| crystal | system | functional | remark | result |
|---|---|---|---|---|
| Ga-doped polar orthorhombic Hf0.5Zr0.5O2 (Pca2₁) with Ga on 6.25% of cation sites and charge-compensating vacancies on 1.56% of O sites | (001)-oriented film at +1% biaxial strain, single Hf15Zr15Ga2O63 special quasirandom structure | r²SCAN+rVV10 | - | mean BEC of Ga 3.47 e; mean BEC of Hf 5.21 e; mean BEC of Zr 5.29 e; mean BEC of O -2.61 e |
| boron-doped wurtzite GaN (4.17% of cation sites) | (0001)-oriented film at +1% biaxial strain, single Ga46B2N48 special quasirandom structure | r²SCAN+rVV10 | - | mean in-plane Born effective charge of Ga (plane normal to c) 2.64 e; mean Born effective charge of gallium parallel to the c axis 2.77 e; mean in-plane Born effective charge of B (plane normal to c) 2.42 e; mean Born effective charge of boron parallel to the c axis 2.38 e; mean in-plane Born effective charge of N (plane normal to c) -2.63 e; mean Born effective charge of nitrogen parallel to the c axis -2.75 e |
| Ga-doped m-ZrO2 (P21/c), 6.25 cat% Ga, with 1.56% compensating O vacancies | +2% biaxial strain relative to the polar phase's (001) plane, lowest-energy orientation for this phase, one Zr30Ga2O63 SQS cell | r²SCAN+rVV10 | - | mean BEC of Ga 3.49 e; mean BEC of Zr 5.26 e; mean BEC of O -2.61 e |
| (Ca, Hf)-codoped w-GaN with Ca on 16.7% and Hf on 16.7% of cation sites | (0001)-oriented film at +2% biaxial strain, single Ga32Ca8Hf8N48 special quasirandom structure | r²SCAN+rVV10 | - | mean in-plane Born effective charge of Ga (plane normal to c) 2.76 e; mean Born effective charge of gallium parallel to the c axis 2.81 e; mean in-plane Born effective charge of Ca (plane normal to c) 2.16 e; mean Born effective charge of calcium parallel to the c axis 2.32 e; mean in-plane Born effective charge of Hf (plane normal to c) 3.47 e; mean Born effective charge of hafnium parallel to the c axis 4.01 e |
| gadolinium-doped wurtzite GaN (8.33% of cation sites) | (0001)-oriented film at -1% biaxial strain, single Ga44Gd4N48 special quasirandom structure | r²SCAN+rVV10 | - | mean in-plane Born effective charge of Ga (plane normal to c) 2.65 e; mean Born effective charge of gallium parallel to the c axis 2.78 e; mean in-plane Born effective charge of Gd (plane normal to c) 3.21 e; mean Born effective charge of gadolinium parallel to the c axis 3.42 e; mean in-plane Born effective charge of N (plane normal to c) -2.69 e; mean Born effective charge of nitrogen parallel to the c axis -2.84 e |
| lutetium-doped wurtzite GaN (16.7% of cation sites) | (0001)-oriented film at 0% biaxial strain, single Ga40Lu8N48 special quasirandom structure | r²SCAN+rVV10 | - | mean in-plane Born effective charge of Ga (plane normal to c) 2.67 e; mean Born effective charge of gallium parallel to the c axis 2.78 e; mean in-plane Born effective charge of Lu (plane normal to c) 2.84 e; mean Born effective charge of lutetium parallel to the c axis 3.19 e; mean in-plane Born effective charge of N (plane normal to c) -2.70 e; mean Born effective charge of nitrogen parallel to the c axis -2.85 e |
| (Mg, Zr)-codoped w-GaN with Mg on 8.33% and Zr on 8.33% of cation sites | (0001)-oriented film at +2% biaxial strain, single Ga40Mg4Zr4N48 special quasirandom structure | r²SCAN+rVV10 | - | mean in-plane Born effective charge of Ga (plane normal to c) 2.69 e; mean Born effective charge of gallium parallel to the c axis 2.81 e; mean in-plane Born effective charge of Mg (plane normal to c) 1.88 e; mean Born effective charge of magnesium parallel to the c axis 2.12 e; mean in-plane Born effective charge of Zr (plane normal to c) 3.79 e; mean Born effective charge of zirconium parallel to the c axis 4.40 e |
| (Zn, Hf)-codoped w-GaN with Zn on 16.7% and Hf on 16.7% of cation sites | zero stress, one Ga32Zn8Hf8N48 special quasirandom structure (SQS) | r²SCAN+rVV10 | - | mean in-plane Born effective charge of Ga (plane normal to c) 2.71 e; mean Born effective charge of gallium parallel to the c axis 2.83 e; mean in-plane Born effective charge of Zn (plane normal to c) 1.92 e; mean Born effective charge of zinc parallel to the c axis 2.04 e; mean in-plane Born effective charge of Hf (plane normal to c) 3.58 e; mean Born effective charge of hafnium parallel to the c axis 4.07 e |
| vacancy-compensated Mg-doped wurtzite GaN (Mg on 18.8% of cation sites, vacancies on 6.25% of N sites) | zero stress, one Ga39Mg9N45 special quasirandom structure (SQS) | r²SCAN+rVV10 | - | mean in-plane Born effective charge of Ga (plane normal to c) 2.51 e; mean Born effective charge of gallium parallel to the c axis 2.68 e; mean in-plane Born effective charge of Mg (plane normal to c) 1.84 e; mean Born effective charge of magnesium parallel to the c axis 1.90 e; mean in-plane Born effective charge of N (plane normal to c) -2.55 e; mean Born effective charge of nitrogen parallel to the c axis -2.70 e |
| wurtzite Ga0.75Sc0.25N with compensating vacancies on 2.08% of the cation sites and compensating vacancies on 2.08% of the N sites | stress-free, one quasi-random Ga35Sc12N47 cell | r²SCAN+rVV10 | - | mean in-plane Born effective charge of Ga (plane normal to c) 2.67 e; mean Born effective charge of gallium parallel to the c axis 2.75 e; mean in-plane Born effective charge of Sc (plane normal to c) 3.02 e; mean Born effective charge of scandium parallel to the c axis 3.27 e; mean in-plane Born effective charge of N (plane normal to c) -2.76 e; mean Born effective charge of nitrogen parallel to the c axis -2.89 e |
| (Ca, Ti)-codoped w-GaN with Ca on 16.7% and Ti on 16.7% of cation sites | (0001)-oriented film at -2% biaxial strain, single Ga32Ca8Ti8N48 special quasirandom structure | r²SCAN+rVV10 | - | mean in-plane Born effective charge of Ga (plane normal to c) 2.73 e; mean Born effective charge of gallium parallel to the c axis 2.84 e; mean in-plane Born effective charge of Ca (plane normal to c) 2.26 e; mean Born effective charge of calcium parallel to the c axis 2.34 e; mean in-plane Born effective charge of Ti (plane normal to c) 3.50 e; mean Born effective charge of titanium parallel to the c axis 3.67 e |
| Ti-doped wurtzite GaN with Ti on 12.5% of cation sites and charge-compensating vacancies on 4.17% of cation sites | zero stress, one Ga40Ti6N48 special quasirandom structure (SQS) | r²SCAN+rVV10 | - | mean in-plane Born effective charge of Ga (plane normal to c) 2.71 e; mean Born effective charge of gallium parallel to the c axis 2.83 e; mean in-plane Born effective charge of Ti (plane normal to c) 3.32 e; mean Born effective charge of titanium parallel to the c axis 3.56 e; mean in-plane Born effective charge of N (plane normal to c) -2.67 e; mean Born effective charge of nitrogen parallel to the c axis -2.80 e |
| lanthanum-doped wurtzite GaN (33.3% of cation sites) | zero stress, one Ga32La16N48 special quasirandom structure (SQS) | r²SCAN+rVV10 | - | mean in-plane Born effective charge of Ga (plane normal to c) 2.72 e; mean Born effective charge of gallium parallel to the c axis 2.81 e; mean in-plane Born effective charge of La (plane normal to c) 3.90 e; mean Born effective charge of lanthanum parallel to the c axis 4.02 e; mean in-plane Born effective charge of N (plane normal to c) -3.12 e; mean Born effective charge of nitrogen parallel to the c axis -3.21 e |
| wurtzite GaN with Y on 8.33% of the cation sites | (0001) film at -2% biaxial strain, one quasi-random Ga44Y4N48 cell | r²SCAN+rVV10 | - | mean in-plane Born effective charge of Ga (plane normal to c) 2.62 e; mean Born effective charge of gallium parallel to the c axis 2.78 e; mean in-plane Born effective charge of Y (plane normal to c) 3.27 e; mean Born effective charge of yttrium parallel to the c axis 3.41 e; mean in-plane Born effective charge of N (plane normal to c) -2.68 e; mean Born effective charge of nitrogen parallel to the c axis -2.83 e |
| (Zn, Hf)-codoped w-GaN with Zn on 4.17% and Hf on 4.17% of cation sites | zero stress, one Ga44Zn2Hf2N48 special quasirandom structure (SQS) | r²SCAN+rVV10 | - | mean in-plane Born effective charge of Ga (plane normal to c) 2.65 e; mean Born effective charge of gallium parallel to the c axis 2.79 e; mean in-plane Born effective charge of Zn (plane normal to c) 1.90 e; mean Born effective charge of zinc parallel to the c axis 1.99 e; mean in-plane Born effective charge of Hf (plane normal to c) 3.38 e; mean Born effective charge of hafnium parallel to the c axis 3.95 e |
| wurtzite GaN with Zn on 8.33% of the cation sites and Zr on 8.33% of the cation sites | (0001) film at -2% biaxial strain, one quasi-random Ga40Zn4Zr4N48 cell | r²SCAN+rVV10 | - | mean in-plane Born effective charge of Ga (plane normal to c) 2.65 e; mean Born effective charge of gallium parallel to the c axis 2.80 e; mean in-plane Born effective charge of Zn (plane normal to c) 1.86 e; mean Born effective charge of zinc parallel to the c axis 2.09 e; mean in-plane Born effective charge of Zr (plane normal to c) 3.88 e; mean Born effective charge of zirconium parallel to the c axis 4.33 e |
| tetragonal (P42/nmc) Hf0.5Zr0.5O2 with Ga on 9.38% of the cation sites and V on 9.38% of the cation sites | stress-free, one quasi-random Hf13Zr13Ga3V3O64 cell | r²SCAN+rVV10 | the tetragonal cell is distorted, and is tetragonal only on average | mean BEC of Ga 3.33 e; mean BEC of Hf 5.28 e; mean BEC of Zr 5.40 e; mean BEC of V 5.39 e; mean BEC of O -2.58 e |
| (Zn, Ti)-codoped w-GaN with Zn on 8.33% and Ti on 8.33% of cation sites | (0001)-oriented film at 0% biaxial strain, single Ga40Zn4Ti4N48 special quasirandom structure | r²SCAN+rVV10 | - | mean in-plane Born effective charge of Ga (plane normal to c) 2.69 e; mean Born effective charge of gallium parallel to the c axis 2.82 e; mean in-plane Born effective charge of Zn (plane normal to c) 1.89 e; mean Born effective charge of zinc parallel to the c axis 2.14 e; mean in-plane Born effective charge of Ti (plane normal to c) 3.47 e; mean Born effective charge of titanium parallel to the c axis 4.05 e |
| gadolinium-doped wurtzite GaN (33.3% of cation sites) | (0001)-oriented film at +3% biaxial strain, single Ga32Gd16N48 special quasirandom structure | r²SCAN+rVV10 | - | mean in-plane Born effective charge of Ga (plane normal to c) 2.78 e; mean Born effective charge of gallium parallel to the c axis 2.81 e; mean in-plane Born effective charge of Gd (plane normal to c) 3.15 e; mean Born effective charge of gadolinium parallel to the c axis 3.60 e; mean in-plane Born effective charge of N (plane normal to c) -2.90 e; mean Born effective charge of nitrogen parallel to the c axis -3.07 e |
| Ga,Sc-codoped t-Hf0.5Zr0.5O2 (P42/nmc) with 6.25% Ga and 6.25% Sc on the cation sublattice and 3.12% of O sites vacant for charge compensation | zero stress, one Hf14Zr14Ga2Sc2O62 special quasirandom structure (SQS) | r²SCAN+rVV10 | - | mean BEC of Ga 3.26 e; mean BEC of Hf 5.25 e; mean BEC of Zr 5.31 e; mean BEC of Sc 3.96 e; mean BEC of O -2.62 e |
| (Ca, Ti)-codoped w-GaN with Ca on 25% and Ti on 25% of cation sites | zero stress, one Ga24Ca12Ti12N48 special quasirandom structure (SQS) | r²SCAN+rVV10 | - | mean in-plane Born effective charge of Ga (plane normal to c) 2.81 e; mean Born effective charge of gallium parallel to the c axis 2.89 e; mean in-plane Born effective charge of Ca (plane normal to c) 2.26 e; mean Born effective charge of calcium parallel to the c axis 2.36 e; mean in-plane Born effective charge of Ti (plane normal to c) 3.52 e; mean Born effective charge of titanium parallel to the c axis 3.55 e |
| indium-doped wurtzite GaN (8.33% of cation sites) | (0001)-oriented film at +3% biaxial strain, single Ga44In4N48 special quasirandom structure | r²SCAN+rVV10 | - | mean in-plane Born effective charge of Ga (plane normal to c) 2.70 e; mean Born effective charge of gallium parallel to the c axis 2.79 e; mean in-plane Born effective charge of In (plane normal to c) 2.78 e; mean Born effective charge of indium parallel to the c axis 2.99 e; mean in-plane Born effective charge of N (plane normal to c) -2.70 e; mean Born effective charge of nitrogen parallel to the c axis -2.81 e |
| (Mg, Hf)-codoped w-GaN with Mg on 16.7% and Hf on 16.7% of cation sites | (0001)-oriented film at -2% biaxial strain, single Ga32Mg8Hf8N48 special quasirandom structure | r²SCAN+rVV10 | - | mean in-plane Born effective charge of Ga (plane normal to c) 2.66 e; mean Born effective charge of gallium parallel to the c axis 2.79 e; mean in-plane Born effective charge of Mg (plane normal to c) 1.87 e; mean Born effective charge of magnesium parallel to the c axis 2.01 e; mean in-plane Born effective charge of Hf (plane normal to c) 3.55 e; mean Born effective charge of hafnium parallel to the c axis 3.81 e |
| (Mg, Ti)-codoped w-GaN with Mg on 8.33% and Ti on 8.33% of cation sites | (0001)-oriented film at +2% biaxial strain, single Ga40Mg4Ti4N48 special quasirandom structure | r²SCAN+rVV10 | - | mean in-plane Born effective charge of Ga (plane normal to c) 2.70 e; mean Born effective charge of gallium parallel to the c axis 2.82 e; mean in-plane Born effective charge of Mg (plane normal to c) 1.87 e; mean Born effective charge of magnesium parallel to the c axis 2.16 e; mean in-plane Born effective charge of Ti (plane normal to c) 3.47 e; mean Born effective charge of titanium parallel to the c axis 3.99 e |